Computed values

OH-terminated α-Al$_2$O$_3$(0001) with 15.3 bridging OH nm⁻², band of the bend of OH bonded to two Al (the highest in wavenumber of 4 such; one mode per cell) at the reacting site after the step O-H* + O-HfCl3* → (O)2HfCl2* + HCl (earlier: HfCl4 binds at O-H and loses Cl as HCl), 1.4 nm² per periodic cell | PBEsol (remark: not checked against measurements; the product may have lower forms) | surface-normal component of the infrared intensity per cell 0.2 km/mol
amorphous Si$_3$N$_4$ surface terminated with 4.3 NH$_2$ and 4.3 NH groups per nm², band of the wag of NH2 bonded to Si (one mode per cell), 1.2 nm² per periodic cell | rev-vdW-DF2 (remark: not checked against measurements; one small patch, and a learned potential made the glass; less sure, as it couples to atoms that were held) | surface-normal component of the infrared intensity per cell 20 km/mol